Relaxed structures from a DFT study of Au at the coincidence interface of Cu(111) with Al-terminated α-Al2O3(0001)

They can include metastable forms and reference structures, such as a clean host or a free molecule. Learned potentials proposed many of the starting structures, and made any amorphous part.

A periodic cell (Al32AuCu94O48), relaxed in r2SCAN with the first 29 atoms held:
175
Lattice="8.8491 2.1896 0 -6.3208 6.5688 0 0 0 25.072" pbc="T T T"
O 0.329 1.472 20.946
O -5.209 5.547 20.946
O 1.09 8.306 20.946
O -2.054 2.278 20.986
O 4.766 2.576 20.965
O 2.378 3.343 20.965
O -0.176 3.919 20.971
O -2.837 4.761 20.971
O 4.236 5.027 20.965
O 1.584 5.838 20.986
O -0.777 6.645 20.971
O -3.319 7.209 20.986
Al 1.89 1.812 21.514
Al 6.335 2.918 21.514
Al -1.263 5.108 21.515
Al 3.155 6.215 21.514
Cu -2.489 2.88 23.58
Cu 0.013 2.957 23.582
Cu -3.765 5.079 23.582
Cu 1.279 5.161 23.58
Cu -2.58 7.284 23.58
Cu -0.038 7.289 23.582
Cu 2.517 2.939 23.73
Cu 5.046 2.898 23.73
Cu 3.817 5.109 23.73
Cu 1.235 0.764 23.788
Cu 7.571 2.875 23.788
Cu 2.574 7.307 23.788
Cu -1.263 5.108 23.91
Cu -1.228 2.227 0.639
Cu -3.754 6.557 0.641
Cu 1.257 6.579 0.645
Cu 0.02 0.011 0.725
Cu 1.27 2.218 0.682
Cu 3.797 2.195 0.657
Cu 6.334 2.177 0.684
Cu -2.538 4.353 0.685
Cu 0.069 4.384 0.676
Cu 2.553 4.407 0.656
Cu 5.093 4.38 0.653
Cu -1.258 6.624 0.677
Cu 3.839 6.587 0.68
Cu 0.04 1.486 2.732
Cu 2.562 1.473 2.708
Cu 5.088 1.488 2.733
Cu -1.221 3.674 2.711
Cu 1.316 3.671 2.732
Cu 3.833 3.671 2.71
Cu 6.369 3.667 2.705
Cu 5.089 5.847 2.735
Cu -5.012 5.856 2.733
Cu -2.488 5.853 2.713
Cu 0.033 5.858 2.713
Cu 2.565 5.867 2.708
Cu 1.298 8.044 2.735
Cu 1.323 0.761 4.785
Cu -2.469 2.945 4.771
Cu 0.051 2.953 4.774
Cu 2.587 2.952 4.777
Cu 5.111 2.952 4.776
Cu 7.643 2.953 4.785
Cu -3.737 5.14 4.779
Cu -1.211 5.14 4.779
Cu 1.32 5.146 4.776
Cu 3.845 5.139 4.782
Cu -2.48 7.327 4.775
Cu 0.055 7.325 4.775
Cu 2.582 7.329 4.79
Cu 0.079 0.047 6.843
Cu 1.33 2.238 6.826
Cu 3.849 2.231 6.835
Cu 6.396 2.228 6.822
Cu -2.463 4.417 6.824
Cu 0.064 4.419 6.825
Cu 2.601 4.436 6.841
Cu 5.134 4.407 6.832
Cu -1.192 6.612 6.826
Cu 3.861 6.612 6.844
Cu -1.194 2.232 6.856
Cu -3.724 6.61 6.856
Cu 1.338 6.61 6.856
Cu 5.123 1.528 8.849
Cu 0.098 1.507 8.905
Cu 2.58 1.509 8.915
Cu -1.207 3.714 8.898
Cu 1.358 3.725 8.859
Cu 3.872 3.703 8.88
Cu 6.427 3.679 8.923
Cu 5.146 5.842 8.858
Cu -4.98 5.884 8.922
Cu -2.417 5.892 8.875
Cu 0.089 5.861 8.882
Cu 1.383 8.099 8.882
Cu 2.621 5.913 8.962
Cu 0.148 3.028 10.834
Cu -3.656 5.042 10.803
Cu 0.107 7.404 10.771
Cu 2.574 3.042 10.924
Cu 5.173 3.017 10.952
Cu 3.927 5.17 10.989
Cu 1.285 0.774 11.076
Cu -2.41 2.956 11.055
Cu 7.705 2.974 11.051
Cu -1.1 5.133 11.052
Cu 1.386 5.183 11.068
Cu 2.632 7.382 11.143
Au -2.433 7.366 11.229
Cu -0.789 2.457 12.847
Cu 0.805 6.788 12.846
Cu 3.806 3.645 12.855
Cu -3.943 5.954 12.866
Al 1.254 4.347 13.644
Al 5.667 5.472 13.637
Al 2.506 8.747 13.647
Al -1.904 7.638 13.71
O 0.749 2.839 14.309
O 5.188 3.96 14.344
O -4.247 4.465 14.312
O -0.329 7.975 14.316
O -1.08 1.157 14.365
O 3.353 2.266 14.361
O -1.635 3.602 14.355
O 2.799 4.693 14.351
O 0.195 5.529 14.354
O -2.409 6.134 14.377
O -4.808 6.895 14.392
O 2.037 7.245 14.379
Al 1.878 1.829 15.302
Al 6.301 2.898 15.294
Al -1.277 5.093 15.302
Al 3.159 6.189 15.298
Al -0.649 2.543 15.63
Al 3.78 3.64 15.634
Al -3.8 5.833 15.643
Al 0.625 6.92 15.633
O 7.292 1.888 16.548
O 4.935 2.567 16.543
O 2.276 3.182 16.548
O -0.291 4.077 16.547
O 6.7 4.268 16.548
O 4.139 5.174 16.544
O -0.879 6.461 16.549
O 2.868 0.801 16.557
O 0.509 1.484 16.55
O -2.649 4.758 16.555
O 1.78 5.853 16.552
O 3.549 7.552 16.552
Al 1.255 4.374 17.466
Al 5.683 5.464 17.467
Al -1.903 7.655 17.467
Al 2.521 8.752 17.457
Al 1.892 1.821 17.91
Al 6.316 2.913 17.906
Al -1.271 5.102 17.911
Al 3.156 6.197 17.909
O -0.98 1.035 18.759
O 3.447 2.127 18.769
O 0.849 3.014 18.763
O -1.78 3.605 18.77
O 5.276 4.106 18.768
O -4.138 4.316 18.763
O 2.646 4.7 18.768
O 0.284 5.409 18.769
O -2.308 6.297 18.77
O -4.936 6.89 18.759
O 2.113 7.389 18.76
O -0.515 7.983 18.761
Al -0.636 2.552 19.802
Al 3.791 3.647 19.811
Al -3.792 5.839 19.802
Al 0.633 6.929 19.802
Al 4.431 1.099 20.041
Al 1.265 4.369 20.04
Al 5.68 5.475 20.04
Al 2.528 8.757 20.024

A periodic cell (Al32AuCu94O48), relaxed in r2SCAN with the first 29 atoms held:
175
Lattice="8.8491 2.1896 0 -6.3208 6.5688 0 0 0 25.072" pbc="T T T"
O 0.329 1.472 20.946
O -5.209 5.547 20.946
O 1.09 8.306 20.946
O -2.054 2.278 20.986
O 4.766 2.576 20.965
O 2.378 3.343 20.965
O -0.176 3.919 20.971
O -2.837 4.761 20.971
O 4.236 5.027 20.965
O 1.584 5.838 20.986
O -0.777 6.645 20.971
O -3.319 7.209 20.986
Al 1.89 1.812 21.514
Al 6.335 2.918 21.514
Al -1.263 5.108 21.515
Al 3.155 6.215 21.514
Cu -2.489 2.88 23.58
Cu 0.013 2.957 23.582
Cu -3.765 5.079 23.582
Cu 1.279 5.161 23.58
Cu -2.58 7.284 23.58
Cu -0.038 7.289 23.582
Cu 2.517 2.939 23.73
Cu 5.046 2.898 23.73
Cu 3.817 5.109 23.73
Cu 1.235 0.764 23.788
Cu 7.571 2.875 23.788
Cu 2.574 7.307 23.788
Cu -1.263 5.108 23.91
Cu -1.278 2.218 0.643
Cu -3.803 6.546 0.645
Cu 1.208 6.57 0.639
Cu 1.22 2.211 0.68
Cu 3.751 2.186 0.656
Cu 6.289 2.169 0.682
Cu 8.825 2.192 0.725
Cu -2.584 4.346 0.676
Cu 0.021 4.373 0.686
Cu 2.504 4.4 0.653
Cu 5.043 4.369 0.658
Cu -1.309 6.616 0.679
Cu 3.79 6.576 0.686
Cu -0.054 1.468 2.734
Cu 2.469 1.454 2.709
Cu 4.995 1.472 2.734
Cu 6.276 3.65 2.709
Cu -1.314 3.657 2.716
Cu 1.224 3.653 2.736
Cu 3.737 3.652 2.71
Cu -5.105 5.838 2.737
Cu -2.579 5.836 2.715
Cu -0.061 5.842 2.715
Cu 2.471 5.85 2.706
Cu 4.999 5.83 2.733
Cu 1.204 8.028 2.732
Cu 1.184 0.734 4.792
Cu -2.605 2.922 4.776
Cu -0.082 2.927 4.779
Cu 2.449 2.922 4.781
Cu 4.972 2.929 4.777
Cu 7.503 2.928 4.788
Cu -3.872 5.117 4.779
Cu -1.346 5.114 4.785
Cu 1.182 5.122 4.775
Cu 3.708 5.113 4.775
Cu -2.615 7.3 4.779
Cu -0.084 7.301 4.78
Cu 2.441 7.305 4.788
Cu 1.155 2.196 6.841
Cu 3.673 2.195 6.837
Cu 6.208 2.197 6.829
Cu 8.734 2.199 6.848
Cu -2.645 4.394 6.831
Cu -0.109 4.385 6.831
Cu 2.425 4.397 6.831
Cu 4.953 4.38 6.834
Cu -1.37 6.575 6.839
Cu 3.682 6.579 6.824
Cu -1.374 2.202 6.852
Cu -3.902 6.581 6.864
Cu 1.15 6.575 6.861
Cu -0.136 1.467 8.897
Cu 4.9 1.471 8.866
Cu -1.44 3.683 8.883
Cu 1.162 3.68 8.859
Cu 3.657 3.654 8.877
Cu 6.198 3.652 8.921
Cu -5.208 5.841 8.885
Cu -0.139 5.806 8.916
Cu 4.922 5.816 8.863
Cu -2.642 5.866 8.909
Cu 2.402 5.858 8.919
Cu 1.116 8.044 8.9
Cu 2.382 1.472 8.95
Cu -0.12 3.06 10.785
Cu -3.951 5.02 10.814
Cu 4.896 2.901 10.92
Cu -0.239 7.311 10.851
Cu 7.363 2.912 11.038
Cu 2.373 3.008 10.994
Cu 3.666 5.113 10.953
Cu 2.32 7.273 10.996
Cu -2.672 2.915 11.09
Cu -1.465 5.131 11.095
Cu 1.111 5.14 11.069
Cu -2.66 7.333 11.073
Au 1.048 0.742 11.292
Cu -0.849 2.391 12.823
Cu 0.783 6.83 12.85
Cu 3.783 3.659 12.859
Cu -3.65 5.97 12.879
Al 4.463 1.104 13.645
Al 1.27 4.345 13.646
Al -3.155 3.284 13.655
Al -6.268 6.57 13.679
O 3.387 2.267 14.35
O 0.776 2.836 14.313
O 5.211 3.961 14.348
O -4.206 4.479 14.315
O 2.822 4.7 14.346
O -0.3 7.985 14.311
O -1.046 1.15 14.374
O -1.601 3.607 14.355
O 0.229 5.536 14.361
O -2.342 6.171 14.38
O -4.737 6.889 14.405
O 2.073 7.247 14.35
Al 1.912 1.833 15.301
Al 6.327 2.903 15.297
Al -1.241 5.097 15.306
Al 3.189 6.197 15.29
Al -0.618 2.547 15.626
Al 3.807 3.644 15.633
Al 0.65 6.924 15.63
Al -3.772 5.842 15.65
O 7.314 1.888 16.545
O 4.958 2.57 16.544
O 2.302 3.187 16.545
O -0.268 4.079 16.549
O 6.724 4.273 16.547
O 4.161 5.179 16.54
O 1.804 5.857 16.546
O 3.57 7.557 16.55
O 2.895 0.807 16.563
O 0.534 1.485 16.551
O -2.624 4.763 16.552
O -0.853 6.465 16.552
Al -3.147 3.278 17.465
Al 1.276 4.377 17.464
Al -6.31 6.566 17.457
Al -1.882 7.659 17.468
Al 1.907 1.823 17.91
Al 6.329 2.917 17.907
Al -1.255 5.105 17.913
Al 3.17 6.2 17.905
O -0.969 1.037 18.758
O 3.459 2.13 18.77
O 0.861 3.016 18.762
O -1.77 3.608 18.77
O 5.286 4.109 18.767
O -4.126 4.319 18.76
O 2.657 4.704 18.767
O 0.297 5.412 18.769
O -2.296 6.298 18.771
O -4.926 6.892 18.761
O 2.123 7.39 18.759
O -0.504 7.986 18.762
Al -0.631 2.553 19.801
Al 3.796 3.648 19.811
Al -3.787 5.84 19.802
Al 0.638 6.929 19.802
Al 4.434 1.099 20.041
Al 1.268 4.369 20.04
Al 5.683 5.476 20.04
Al -6.318 6.567 20.024

A periodic cell (Al32AuCu94O48), relaxed in r2SCAN with the first 29 atoms held:
175
Lattice="8.8491 2.1896 0 -6.3208 6.5688 0 0 0 25.072" pbc="T T T"
O 0.329 1.472 20.946
O -5.209 5.547 20.946
O 1.09 8.306 20.946
O -2.054 2.278 20.986
O 4.766 2.576 20.965
O 2.378 3.343 20.965
O -0.176 3.919 20.971
O -2.837 4.761 20.971
O 4.236 5.027 20.965
O 1.584 5.838 20.986
O -0.777 6.645 20.971
O -3.319 7.209 20.986
Al 1.89 1.812 21.514
Al 6.335 2.918 21.514
Al -1.263 5.108 21.515
Al 3.155 6.215 21.514
Cu -2.489 2.88 23.58
Cu 0.013 2.957 23.582
Cu -3.765 5.079 23.582
Cu 1.279 5.161 23.58
Cu -2.58 7.284 23.58
Cu -0.038 7.289 23.582
Cu 2.517 2.939 23.73
Cu 5.046 2.898 23.73
Cu 3.817 5.109 23.73
Cu 1.235 0.764 23.788
Cu 7.571 2.875 23.788
Cu 2.574 7.307 23.788
Cu -1.263 5.108 23.91
Cu -1.249 2.212 0.645
Cu -3.775 6.541 0.644
Cu 1.237 6.564 0.645
Cu 1.249 2.205 0.685
Cu 3.778 2.18 0.657
Cu 6.315 2.163 0.684
Cu -2.557 4.339 0.682
Cu 0.048 4.369 0.682
Cu 2.532 4.393 0.658
Cu 5.072 4.365 0.657
Cu -1.28 6.61 0.683
Cu 3.818 6.571 0.684
Cu 2.53 8.755 0.727
Cu 2.523 1.444 2.712
Cu 0 1.458 2.738
Cu 5.049 1.461 2.738
Cu -1.261 3.647 2.719
Cu 1.276 3.643 2.738
Cu 3.792 3.641 2.713
Cu 6.329 3.64 2.712
Cu -5.051 5.827 2.738
Cu -2.526 5.825 2.718
Cu -0.007 5.831 2.719
Cu 2.525 5.839 2.712
Cu 5.051 5.819 2.738
Cu 1.258 8.018 2.737
Cu 1.264 0.718 4.792
Cu -2.527 2.907 4.782
Cu -0.006 2.912 4.785
Cu 2.528 2.91 4.783
Cu 5.052 2.912 4.783
Cu 7.582 2.913 4.793
Cu -3.792 5.101 4.785
Cu -1.267 5.099 4.79
Cu 1.26 5.105 4.783
Cu 3.788 5.096 4.782
Cu -2.536 7.286 4.782
Cu -0.004 7.286 4.785
Cu 2.522 7.288 4.792
Cu 1.256 2.179 6.838
Cu 3.771 2.177 6.841
Cu 6.314 2.177 6.837
Cu -2.536 4.369 6.842
Cu -0.007 4.365 6.842
Cu 2.529 4.381 6.842
Cu 5.059 4.355 6.842
Cu -1.269 6.558 6.842
Cu 3.788 6.557 6.836
Cu 2.522 8.746 6.848
Cu -1.272 2.177 6.866
Cu -3.799 6.559 6.866
Cu 1.258 6.557 6.865
Cu 0.004 1.427 8.902
Cu 5.013 1.457 8.865
Cu -1.294 3.64 8.903
Cu 3.785 3.632 8.885
Cu 1.288 3.658 8.866
Cu -5.083 5.82 8.904
Cu -2.519 5.838 8.905
Cu -0.003 5.799 8.903
Cu 2.528 5.848 8.946
Cu 5.054 5.785 8.865
Cu 1.264 8.03 8.905
Cu 2.495 1.439 8.95
Cu 6.33 3.614 8.95
Cu 0.087 2.911 10.807
Cu -3.838 5.006 10.814
Cu -0.063 7.353 10.81
Cu 2.515 2.923 10.965
Cu 5.035 2.882 10.962
Cu 3.805 5.089 10.956
Cu 1.237 0.681 11.086
Cu -2.563 2.84 11.081
Cu 7.615 2.9 11.088
Cu 1.321 5.101 11.082
Cu -2.574 7.332 11.078
Cu 2.505 7.314 11.083
Au -1.273 5.087 11.321
Cu -0.833 2.465 12.847
Cu -3.767 6.044 12.848
Cu 0.805 6.803 12.847
Cu 3.791 3.646 12.86
Al -6.319 6.566 13.63
Al 4.443 1.1 13.654
Al 1.263 4.357 13.656
Al 5.674 5.483 13.656
O 3.369 2.27 14.349
O 0.756 2.846 14.305
O 5.197 3.967 14.349
O -4.23 4.488 14.305
O 2.814 4.703 14.35
O -0.316 7.986 14.305
O -1.063 1.16 14.363
O -1.628 3.612 14.374
O 0.214 5.538 14.373
O -2.375 6.17 14.373
O -4.781 6.906 14.363
O 2.054 7.254 14.363
Al 1.89 1.835 15.291
Al 6.315 2.905 15.291
Al -1.263 5.107 15.31
Al 3.175 6.202 15.292
Al -0.637 2.551 15.631
Al 3.793 3.647 15.634
Al -3.79 5.843 15.632
Al 0.637 6.927 15.631
O 2.877 0.809 16.549
O 0.52 1.487 16.544
O 7.301 1.893 16.544
O 4.945 2.571 16.541
O 2.286 3.189 16.541
O 6.71 4.273 16.549
O 4.15 5.183 16.541
O 1.793 5.861 16.549
O 3.559 7.563 16.544
O -0.282 4.082 16.552
O -2.641 4.77 16.552
O -0.866 6.469 16.552
Al -3.157 3.282 17.465
Al 1.265 4.38 17.465
Al -6.32 6.567 17.454
Al -1.897 7.661 17.465
Al 1.897 1.825 17.905
Al 6.321 2.917 17.905
Al -1.263 5.108 17.914
Al 3.163 6.202 17.905
O -0.975 1.038 18.757
O 3.451 2.131 18.766
O 0.854 3.017 18.761
O -1.776 3.61 18.77
O 5.279 4.11 18.766
O -4.133 4.32 18.761
O 2.651 4.704 18.766
O 0.291 5.413 18.77
O -2.304 6.301 18.77
O -4.932 6.894 18.757
O 2.118 7.392 18.757
O -0.511 7.987 18.761
Al -0.634 2.553 19.801
Al 3.793 3.648 19.811
Al -3.79 5.84 19.802
Al 0.635 6.931 19.802
Al 4.432 1.1 20.04
Al 1.267 4.369 20.04
Al 5.681 5.476 20.04
Al -6.32 6.568 20.023

A periodic cell (Al32AuCu94O48), relaxed in r2SCAN with the first 29 atoms held:
175
Lattice="8.8491 2.1896 0 -6.3208 6.5688 0 0 0 25.072" pbc="T T T"
O 0.329 1.472 20.946
O -5.209 5.547 20.946
O 1.09 8.306 20.946
O -2.054 2.278 20.986
O 4.766 2.576 20.965
O 2.378 3.343 20.965
O -0.176 3.919 20.971
O -2.837 4.761 20.971
O 4.236 5.027 20.965
O 1.584 5.838 20.986
O -0.777 6.645 20.971
O -3.319 7.209 20.986
Al 1.89 1.812 21.514
Al 6.335 2.918 21.514
Al -1.263 5.108 21.515
Al 3.155 6.215 21.514
Cu -2.489 2.88 23.58
Cu 0.013 2.957 23.582
Cu -3.765 5.079 23.582
Cu 1.279 5.161 23.58
Cu -2.58 7.284 23.58
Cu -0.038 7.289 23.582
Cu 2.517 2.939 23.73
Cu 5.046 2.898 23.73
Cu 3.817 5.109 23.73
Cu 1.235 0.764 23.788
Cu 7.571 2.875 23.788
Cu 2.574 7.307 23.788
Cu -1.263 5.108 23.91
Cu -1.275 2.21 0.643
Cu -3.8 6.537 0.644
Cu 1.213 6.561 0.64
Cu 1.224 2.203 0.681
Cu 3.755 2.177 0.656
Cu 6.292 2.16 0.681
Cu 8.828 2.184 0.725
Cu -2.581 4.337 0.675
Cu 0.024 4.364 0.685
Cu 2.508 4.391 0.654
Cu 5.046 4.361 0.659
Cu -1.305 6.608 0.681
Cu 3.793 6.567 0.686
Cu 2.475 1.439 2.708
Cu -0.048 1.452 2.734
Cu 5.002 1.456 2.735
Cu -1.308 3.641 2.713
Cu 1.231 3.637 2.736
Cu 3.745 3.635 2.712
Cu 6.282 3.632 2.71
Cu -5.099 5.822 2.735
Cu -2.573 5.819 2.712
Cu -0.053 5.826 2.715
Cu 2.479 5.833 2.709
Cu 5.005 5.813 2.734
Cu 1.212 8.011 2.733
Cu 1.192 0.711 4.789
Cu -2.595 2.896 4.775
Cu -0.073 2.903 4.776
Cu 2.459 2.9 4.783
Cu 4.983 2.903 4.783
Cu 7.513 2.902 4.791
Cu -3.864 5.093 4.775
Cu -1.337 5.092 4.78
Cu 1.194 5.098 4.778
Cu 3.72 5.087 4.78
Cu -2.607 7.278 4.775
Cu -0.072 7.278 4.78
Cu 2.453 7.28 4.789
Cu 1.165 2.166 6.836
Cu 3.684 2.164 6.841
Cu 6.226 2.165 6.839
Cu 4.972 4.346 6.841
Cu -2.635 4.362 6.82
Cu -0.099 4.357 6.822
Cu 2.439 4.368 6.841
Cu -1.361 6.548 6.83
Cu 3.696 6.547 6.829
Cu -1.359 2.166 6.854
Cu -3.894 6.548 6.857
Cu 1.165 6.547 6.864
Cu 2.429 8.732 6.851
Cu 1.153 3.645 8.846
Cu -0.108 1.407 8.903
Cu 2.388 1.417 8.935
Cu 4.918 1.438 8.866
Cu -1.434 3.647 8.863
Cu 3.685 3.62 8.88
Cu 6.231 3.611 8.946
Cu -5.191 5.805 8.906
Cu -2.628 5.828 8.889
Cu -0.13 5.78 8.901
Cu 2.413 5.83 8.929
Cu 4.938 5.779 8.864
Cu 1.145 8.01 8.921
Cu -0.17 2.964 10.759
Cu -3.911 5.001 10.816
Cu -0.211 7.277 10.845
Cu 4.971 2.847 10.944
Cu 3.705 5.118 10.952
Cu -2.65 7.24 11.047
Cu 2.394 7.286 11.044
Cu 1.096 0.623 11.12
Cu -2.66 2.859 11.107
Cu 7.49 2.869 11.092
Cu -1.441 5.074 11.064
Cu 1.087 5.161 11.054
Au 2.33 2.917 11.157
Cu -0.853 2.396 12.839
Cu 3.932 3.701 12.904
Cu -3.767 6.028 12.85
Cu 0.8 6.842 12.854
Al -6.299 6.564 13.641
Al -1.863 7.669 13.644
Al -3.149 3.316 13.659
Al 1.288 4.343 13.65
O 0.775 2.842 14.316
O -4.217 4.491 14.319
O -0.306 7.991 14.313
O -1.044 1.153 14.38
O 3.399 2.273 14.36
O -1.595 3.615 14.355
O 5.23 3.991 14.38
O 2.834 4.706 14.351
O 0.233 5.538 14.351
O -2.358 6.163 14.352
O -4.761 6.906 14.37
O 2.068 7.253 14.366
Al 1.911 1.836 15.294
Al 6.333 2.904 15.308
Al -1.243 5.108 15.297
Al 3.187 6.202 15.297
Al -0.616 2.552 15.63
Al 3.806 3.649 15.647
Al -3.777 5.843 15.634
Al 0.651 6.926 15.63
O 0.536 1.486 16.549
O 2.299 3.189 16.548
O -0.269 4.086 16.548
O -2.626 4.768 16.545
O 4.159 5.184 16.55
O 1.802 5.86 16.549
O -0.856 6.47 16.544
O 3.57 7.563 16.548
O 2.892 0.807 16.55
O 7.312 1.89 16.55
O 4.959 2.575 16.551
O 6.728 4.276 16.554
Al -3.146 3.283 17.465
Al 1.274 4.38 17.466
Al -6.309 6.568 17.457
Al -1.886 7.66 17.466
Al 1.904 1.824 17.907
Al 6.328 2.918 17.912
Al -1.255 5.107 17.908
Al 3.17 6.203 17.909
O -0.968 1.038 18.76
O 3.457 2.13 18.768
O 0.859 3.017 18.761
O -1.77 3.612 18.769
O 5.285 4.111 18.769
O -4.125 4.321 18.761
O 2.655 4.705 18.769
O 0.296 5.413 18.768
O -2.297 6.3 18.767
O -4.926 6.894 18.76
O 2.123 7.392 18.759
O -0.505 7.986 18.763
Al -0.631 2.554 19.802
Al 3.796 3.648 19.811
Al -3.787 5.84 19.802
Al 0.638 6.93 19.802
Al 4.434 1.1 20.04
Al 1.268 4.37 20.04
Al 5.683 5.476 20.04
Al -6.318 6.568 20.025

A periodic cell (Al32AuCu94O48), relaxed in r2SCAN with the first 29 atoms held:
175
Lattice="8.8491 2.1896 0 -6.3208 6.5688 0 0 0 25.072" pbc="T T T"
O 0.329 1.472 20.946
O -5.209 5.547 20.946
O 1.09 8.306 20.946
O -2.054 2.278 20.986
O 4.766 2.576 20.965
O 2.378 3.343 20.965
O -0.176 3.919 20.971
O -2.837 4.761 20.971
O 4.236 5.027 20.965
O 1.584 5.838 20.986
O -0.777 6.645 20.971
O -3.319 7.209 20.986
Al 1.89 1.812 21.514
Al 6.335 2.918 21.514
Al -1.263 5.108 21.515
Al 3.155 6.215 21.514
Cu -2.489 2.88 23.58
Cu 0.013 2.957 23.582
Cu -3.765 5.079 23.582
Cu 1.279 5.161 23.58
Cu -2.58 7.284 23.58
Cu -0.038 7.289 23.582
Cu 2.517 2.939 23.73
Cu 5.046 2.898 23.73
Cu 3.817 5.109 23.73
Cu 1.235 0.764 23.788
Cu 7.571 2.875 23.788
Cu 2.574 7.307 23.788
Cu -1.263 5.108 23.91
Cu -1.26 2.217 0.64
Cu -3.786 6.544 0.642
Cu 1.228 6.568 0.643
Cu 1.239 2.209 0.68
Cu 3.769 2.183 0.654
Cu 6.307 2.166 0.682
Cu 8.841 2.19 0.725
Cu -2.568 4.342 0.676
Cu 0.039 4.372 0.681
Cu 2.523 4.397 0.655
Cu 5.062 4.367 0.655
Cu -1.29 6.613 0.679
Cu 3.807 6.574 0.683
Cu -0.019 1.466 2.731
Cu 2.503 1.451 2.704
Cu 5.032 1.468 2.732
Cu 3.775 3.647 2.708
Cu 6.313 3.645 2.706
Cu -1.281 3.655 2.711
Cu 1.259 3.651 2.732
Cu -5.072 5.834 2.734
Cu -2.546 5.831 2.709
Cu -0.026 5.839 2.716
Cu 2.507 5.846 2.71
Cu 5.032 5.824 2.731
Cu 1.241 8.024 2.736
Cu 1.233 0.728 4.783
Cu -2.555 2.915 4.771
Cu -0.037 2.928 4.77
Cu 2.501 2.921 4.774
Cu 5.03 2.923 4.775
Cu 7.559 2.923 4.788
Cu -3.823 5.105 4.773
Cu -1.299 5.112 4.78
Cu 1.233 5.118 4.78
Cu 3.76 5.103 4.779
Cu -2.564 7.295 4.768
Cu -0.028 7.296 4.781
Cu 2.495 7.297 4.795
Cu 1.195 2.207 6.806
Cu 3.757 2.201 6.812
Cu 6.29 2.193 6.832
Cu -2.574 4.377 6.827
Cu -0.05 4.387 6.83
Cu 2.489 4.394 6.84
Cu 5.024 4.373 6.838
Cu -3.836 6.545 6.827
Cu -1.301 6.573 6.831
Cu 3.749 6.562 6.836
Cu -1.313 2.195 6.854
Cu 8.805 2.188 6.854
Cu 1.222 6.57 6.872
Cu -0.118 1.443 8.922
Cu 5.031 1.474 8.864
Cu 6.275 3.64 8.948
Cu -1.345 3.662 8.899
Cu 1.213 3.726 8.874
Cu 3.761 3.696 8.899
Cu -5.16 5.785 8.921
Cu -2.523 5.81 8.902
Cu -0.054 5.815 8.914
Cu 5.015 5.813 8.877
Cu 1.207 8.034 8.929
Au 2.442 1.452 9.005
Cu 2.48 5.859 8.956
Cu 0 2.999 10.814
Cu -3.827 5.038 10.827
Cu -0.143 7.32 10.849
Cu 4.989 2.895 10.959
Cu 3.775 5.128 10.987
Cu -2.566 2.901 11.088
Cu 7.54 2.907 11.091
Cu 2.436 3.014 11.073
Cu -1.331 5.112 11.086
Cu 1.21 5.152 11.079
Cu 2.467 7.328 11.088
Cu 1.145 0.711 11.214
Cu -2.58 7.309 11.165
Cu -0.815 2.416 12.847
Cu 3.821 3.657 12.884
Cu -3.786 6.025 12.875
Cu 0.808 6.828 12.859
Al 1.271 4.347 13.642
Al -6.307 6.564 13.645
Al -3.166 3.295 13.65
Al -1.871 7.662 13.651
O 0.766 2.841 14.312
O -4.224 4.482 14.314
O -0.312 7.984 14.315
O -1.055 1.153 14.377
O 3.381 2.266 14.359
O -1.612 3.609 14.353
O 5.208 3.971 14.357
O 2.816 4.7 14.356
O 0.22 5.535 14.355
O -2.37 6.162 14.369
O -4.775 6.9 14.39
O 2.061 7.252 14.371
Al 1.9 1.834 15.3
Al 6.319 2.902 15.3
Al -1.254 5.101 15.299
Al 3.18 6.197 15.297
Al -0.629 2.548 15.631
Al 3.798 3.645 15.641
Al -3.783 5.84 15.642
Al 0.642 6.925 15.633
O 4.95 2.571 16.548
O 2.292 3.187 16.548
O -0.276 4.081 16.547
O -2.633 4.764 16.55
O 4.153 5.18 16.546
O -0.863 6.465 16.549
O 2.884 0.806 16.557
O 0.526 1.487 16.551
O 7.305 1.89 16.55
O 6.717 4.274 16.551
O 1.796 5.858 16.551
O 3.564 7.558 16.552
Al -3.153 3.28 17.466
Al 1.268 4.378 17.465
Al -6.316 6.566 17.457
Al -1.891 7.658 17.467
Al 1.901 1.823 17.91
Al 6.324 2.916 17.909
Al -1.26 5.106 17.91
Al 3.165 6.201 17.908
O -0.973 1.037 18.759
O 3.454 2.13 18.77
O 0.856 3.016 18.762
O -1.773 3.609 18.769
O 5.282 4.109 18.768
O -4.129 4.319 18.762
O 2.652 4.703 18.768
O 0.292 5.412 18.769
O -2.301 6.299 18.77
O -4.93 6.892 18.76
O 2.12 7.391 18.76
O -0.509 7.985 18.762
Al -0.633 2.553 19.802
Al 3.794 3.648 19.811
Al -3.789 5.84 19.802
Al 0.636 6.93 19.802
Al 4.433 1.099 20.04
Al 1.267 4.369 20.04
Al 5.682 5.476 20.04
Al -6.319 6.568 20.024
